unsupported 6-cation-layer HfO$_2$ (001) slab cleaved from the monoclinic P21/c phase, 2×1, no adsorbates, 1 Ba_Hf + 1 V_O / 53 Å², dopants in the outermost cation layer by r2SCAN on r2SCAN+rVV10 geometries (remark: the same calculation in r2SCAN+rVV10 missed its lab check; includes a lasting rearrangement of the host) => ΔE$_{seg}$(Ba) relative to the central layer, negative favors segregation -4.048 eV per Ba
a free-standing (101) film of 6 cation layers cut from tetragonal (P42/nmc) Hf0.5Zr0.5O2, indexed on a 3.6 × 3.6 × 5.2 Å cell, Hf and Zr in alternate planes, bare, doped with 1 Ba for Hf and 1 O vacancy per 45 Å² cell, dopants in the second cation layer by r2SCAN+rVV10 (remark: this method missed its lab check; the doped film is only metastable; includes the doped film's leaving its phase with the dopants in the middle) => ΔE$_{seg}$(Ba) relative to the central layer, negative favors segregation -0.225 eV per Ba
unsupported 6-cation-layer ZrO$_2$ (001) slab cleaved from the monoclinic P21/c phase, 2×1, no adsorbates, 1 Ba_Zr + 1 V_O / 54 Å², dopants in the outermost cation layer by PBEsol on r2SCAN+rVV10 geometries (remark: the same calculation in r2SCAN+rVV10 missed its lab check; the doped film is only metastable with the dopants in the middle) => ΔE$_{seg}$(Ba) relative to the central layer, negative favors segregation -2.648 eV per Ba